| compound | symmetry | method | threshold energy for direct absorption of 1 per micrometer [eV] | computed optical absorption onset relative to Eg [eV] | threshold energy for direct absorption of 10 per micrometer [eV] | direct contribution to the absorption coefficient at 589 nm [per μm] | ideal solar conversion efficiency of a 0.5 micron thick PV cell without phonon-assisted absorption [%] |
|---|---|---|---|---|---|---|---|
| monoclinic C10H20O6 | P21 | r2SCAN+rVV10 shifted to the HSE06 gap | 7.47 | 0.29 | 8.63 | 0.00 | 0.0 |
| Rb6Pd3Br4Cl8 | Amm2 | r2SCAN+rVV10 shifted to the HSE06 gap | 3.86 | 1.10 | 4.23 | 0.00 | 0.7 |
| Rb2KZnCl5 | I4/mcm | r2SCAN+rVV10 shifted to the HSE06 gap | 5.86 | 0.11 | 6.92 | 0.00 | 0.0 |
| orthorhombic ordered Sn0.75Ge0.25O2 | Immm | r2SCAN shifted to the HSE06 gap | 3.66 | 0.78 | 4.95 | 0.00 | 0.6 |
| rhombohedral CaMn3C4O12 | R32 | r2SCAN+U shifted to the HSE06 gap | 5.25 | 0.10 | 5.73 | 0.00 | 0.0 |
| tetragonal PuPbKCl6 | P42nm | r2SCAN+rVV10 shifted to the HSE06 gap | 3.81 | 0.29 | 5.70 | 0.00 | 0.2 |
| triclinic PtC10N2H8Cl4 | P-1 | r2SCAN+rVV10 shifted to the HSE06 gap | 3.95 | 0.29 | 4.06 | 0.00 | 0.3 |
| orthorhombic MnTe | Pnma | r2SCAN+rVV10 shifted to the HSE06 gap | 2.94 | 0.16 | 3.16 | 0.00 | 5.6 |
| V2(OH)2BrCl | P3m1 | r2SCAN+U+rVV10 shifted to the HSE06 gap | 4.07 | 0.31 | 5.44 | 0.00 | 0.0 |
| monoclinic C8H20Cl4CuN2O4 | P21/c | r2SCAN+rVV10 shifted to the HSE06 gap | 3.32 | 0.47 | 3.32 | 0.00 | 1.8 |
| triclinic BiGeF5 | P1 | r2SCAN shifted to the HSE06 gap + SOC | 4.42 | 0.17 | 4.57 | 0.00 | 0.0 |
| monoclinic Sn2BiKF8 | P2/m | r2SCAN shifted to the HSE06 gap + SOC | 3.44 | 0.13 | 4.40 | 0.00 | 1.5 |